* initially bare rutile TiO2(110), after replacing 3.5 O per nm² by 2 Br each, 1.15 nm² cell: HSE06//r²SCAN+rVV10 (remark: sensitive to the slab's thickness) valence band maximum of the slab's upper half relative to vacuum -7.75 eV, conduction band edge of the slab's upper half on the absolute (vacuum) scale -5.50 eV
* siloxane-bridged α-quartz SiO₂(0001) with 2.8 HF/nm² adsorbed on the bare surface, surface unit cell of 1.44 nm²: r²SCAN+rVV10 (remark: a rebuilt layer, which a real surface needn't reach) valence band maximum of the slab's upper half relative to vacuum -8.79 eV, conduction band edge of the slab's upper half on the absolute (vacuum) scale -2.43 eV
* AlN(10-10), with one NH2 on each top Al and one H on each top N, after replacing 6.5 NH2 per nm² by F, surface unit cell of 0.93 nm²: HSE06//r²SCAN+rVV10 valence band maximum of the slab's upper half relative to vacuum -9.18 eV, conduction band edge of the slab's upper half on the absolute (vacuum) scale -2.97 eV
* rearranged clean β-Si₃N₄(0001) following N → 3 F substitution at 1.3 sites/nm², surface unit cell of 1.50 nm²: r²SCAN+rVV10 (remark: a rebuilt layer, which a real surface needn't reach) valence band maximum of the slab's upper half relative to vacuum -6.91 eV, conduction band edge of the slab's upper half on the absolute (vacuum) scale -3.69 eV
* Si₀.₅Ge₀.₅(100)-(2×1) with one H per dimer atom, after substituting I for 1.6 H per nm², surface unit cell of 1.23 nm²: r²SCAN+rVV10 (remark: one random arrangement of the alloy; this method missed its lab check on level shifts) valence band maximum of the slab's upper half relative to vacuum -5.55 eV, conduction band edge of the slab's upper half on the absolute (vacuum) scale -4.12 eV
* fluorinated w-ZnO(0001) (5.6 bridging F nm⁻²) after O → 2 F substitution at 2.8 O sites nm⁻², surface unit cell of 1.08 nm²: HSE06//r²SCAN+rVV10 (remark: a rebuilt layer, which a real surface needn't reach; the polar slab has an unscreened field) valence band maximum of the slab's upper half relative to vacuum -8.24 eV, conduction band edge of the slab's upper half on the absolute (vacuum) scale -5.25 eV
* (111)-oriented bixbyite-phase Y₂O₃ with HCl adsorbed on its previously bare surface at an areal density of 9.3 nm⁻², surface unit cell of 1.94 nm²: HSE06//r²SCAN+rVV10 (remark: a rebuilt layer, which a real surface needn't reach) valence band maximum of the slab's upper half relative to vacuum -8.37 eV, conduction band edge of the slab's upper half on the absolute (vacuum) scale -2.83 eV
* GaN (0001) face bearing H₂O on one in four first-layer Ga atoms and OH on all the others, once Cl has displaced 5.7 OH/nm², surface unit cell of 1.05 nm²: r²SCAN+rVV10 (remark: a rebuilt layer, which a real surface needn't reach; the polar slab has an unscreened field; the starting surface has a lower form) valence band maximum of the slab's upper half relative to vacuum -7.09 eV, conduction band edge of the slab's upper half on the absolute (vacuum) scale -3.87 eV